Computed values

With r2SCAN, we obtain for Pca2₁ Hf0.5Zr0.5O2 with 6.25% La on cation sites and 3.12% F on anion sites (no applied stress, random alloy modelled by one Hf15Zr15La2O62F2 SQS, single-domain, axis convention: 1 the longest axis, 3 parallel to P on the fluorite-referenced branch) (remark: not checked against measurements) a piezoelectric constant e33 of -1.41 C/m2, a piezoelectric constant e31 of -2.01 C/m2, a piezoelectric constant e32 of -1.51 C/m2, a piezoelectric constant e15 of -0.33 C/m2 and a piezoelectric constant e24 of 0.71 C/m2.

With PBEsol, we obtain for wurtzite AlN co-doped with Mg (16.7% of cation sites) and Si (16.7% of cation sites) ((0001) growth plane, -2% biaxial strain, one quasi-random Al32Mg8Si8N48 simulation cell, free of domain walls) (remark: not checked against measurements) a piezoelectric constant e33 of 1.15 C/m2, a piezoelectric constant e31 of -0.73 C/m2, a piezoelectric constant e15 of -0.49 C/m2 and an effective e31 of a clamped film of -1.06 C/m2.

With HSE06, we obtain for wurtzite GaN co-doped with Li (4.17% of cation sites) and P (4.17% of cation sites) (zero stress, single Ga44Li2P2N48 SQS, monodomain state) (remark: not checked against measurements) a piezoelectric constant e33 of 0.74 C/m2, a piezoelectric constant e31 of -0.40 C/m2, a piezoelectric constant e15 of -0.28 C/m2 and an effective e31 of a clamped film of -0.58 C/m2.

Calculations on In-doped polar orthorhombic HfO2 (Pca2₁) with In on 6.25% of cation sites and charge-compensating vacancies on 1.56% of O sites ((001) layer strained biaxially by -2%, random alloy modelled by a single Hf30In2O63 SQS, no domain walls, long axis as 1 and polarization direction as 3, fluorite taken as the nonpolar reference) with PBEsol (remark: not checked against measurements) yield a piezoelectric constant e33 of -0.61 C/m2, a piezoelectric constant e31 of -0.78 C/m2, a piezoelectric constant e32 of -1.23 C/m2, a piezoelectric constant e15 of 0.04 C/m2 and a piezoelectric constant e24 of 0.77 C/m2.

Calculations on wurtzite-structure Al0.67Sc0.33N with 16.7% of its cation sites occupied by Y ((0001) growth plane, +3% biaxial strain, one quasi-random Al24Sc16Y8N48 simulation cell, free of domain walls) with LDA (remark: not checked against measurements) yield a piezoelectric constant e33 of 4.37 C/m2, a piezoelectric constant e31 of -1.15 C/m2, a piezoelectric constant e15 of -0.09 C/m2 and an effective e31 of a clamped film of -5.43 C/m2.

Calculations on Pca21-phase HfO2 in which Ce fills adjacent cation planes normal to b in turn, on 6.25% of the cation sites (fully relaxed Hf30Ce2O64 supercell, single-domain, x_1 along the long axis and x_3 along P, with P referenced to fluorite) with r2SCAN (remark: not checked against measurements) yield a piezoelectric constant e33 of -1.42 C/m2, a piezoelectric constant e31 of -1.83 C/m2, a piezoelectric constant e32 of -1.49 C/m2, a piezoelectric constant e15 of -0.27 C/m2 and a piezoelectric constant e24 of 0.62 C/m2.

With PBEsol, we obtain for zirconium-doped wurtzite GaN (18.8% of the cation sites) with 6.25% compensating cation vacancies (zero stress, single Ga36Zr9N48 SQS, monodomain state) (remark: not checked against measurements) a piezoelectric constant e33 of 0.78 C/m2, a piezoelectric constant e31 of -0.16 C/m2, a piezoelectric constant e15 of -0.37 C/m2 and an effective e31 of a clamped film of -0.43 C/m2.

Calculations on wurtzite AlN co-doped with Ca (8.33% of cation sites) and Hf (8.33% of cation sites) ((0001) growth plane, +2% biaxial strain, one quasi-random Al40Ca4Hf4N48 simulation cell, free of domain walls) with PBEsol (remark: not checked against measurements) yield a piezoelectric constant e33 of 2.39 C/m2, a piezoelectric constant e31 of -0.60 C/m2, a piezoelectric constant e15 of -0.22 C/m2 and an effective e31 of a clamped film of -1.83 C/m2.